DFT results

When P63/mmc Zn(0001) on C2/m Ni3Sn4(100), fit 2 is calculated with r²SCAN+rVV10, the shortest nearest-neighbor distance across the interface is 2.33 Å.